Computed values

GaTa₂C (R3m) by HSE06 → frequency of the lowest Γ-point optical mode (negative values denote imaginary frequencies) 110.4 1/cm
AlZr₄Ge (I422) by r2SCAN → frequency of the lowest Γ-point optical mode (negative values denote imaginary frequencies) 106.2 1/cm
silicon monophosphide (C2/m), under uniaxial strain of +3% in the [010] direction, other dimensions fixed by HSE06+D3(BJ) → frequency of the lowest Γ-point optical mode (negative values denote imaginary frequencies) 99.94 1/cm
Pb3CdSnS5 (R3m), +1% uniaxial strain along [0001] by PBEsol → frequency of the lowest Γ-point optical mode (negative values denote imaginary frequencies) 35.41 1/cm
GaZnBa (P6₃/mmc), constrained to the SrZnGa lattice by r2SCAN → frequency of the lowest Γ-point optical mode (negative values denote imaginary frequencies) 72.06 1/cm
Ag3NbSeTe3 (R3m), on the lattice of K3NbSeTe3 by r2SCAN → frequency of the lowest Γ-point optical mode (negative values denote imaginary frequencies) 21.46 1/cm
Zn₂CdS₃ (P31m) by r2SCAN → frequency of the lowest Γ-point optical mode (negative values denote imaginary frequencies) 58.43 1/cm, mean phonon thermal conductivity κph at a temperature of 300 K 10.57 W/(m K), κph(300 K) perpendicular to the c axis 10.52 W/(m K), c-axis lattice thermal conductivity at 300 K 10.68 W/(m K), isotopically pure lattice thermal conductivity κ_pure at 300 K, averaged over x, y and z 11.05 W/(m K)
RbNiSbF6 (P3) by PBEsol → frequency of the lowest Γ-point optical mode (negative values denote imaginary frequencies) 73.77 1/cm
ZnAu₂LaSi₂ (P3̄m1) by SevenNet-0 (machine-learned potential) → frequency of the lowest Γ-point optical mode (negative values denote imaginary frequencies) 43.74 1/cm
spinel zinc gallium oxide, +3% uniaxial strain parallel to [110] by HSE06 → frequency of the lowest Γ-point optical mode (negative values denote imaginary frequencies) 126.9 1/cm
Al₅PBi₂Sb₂ (R3m), (0001)-plane biaxial strain: -0.8% by r2SCAN → frequency of the lowest Γ-point optical mode (negative values denote imaginary frequencies) 30.47 1/cm
NiZr₂Ge (P2₁/m) by r2SCAN → frequency of the lowest Γ-point optical mode (negative values denote imaginary frequencies) 93.34 1/cm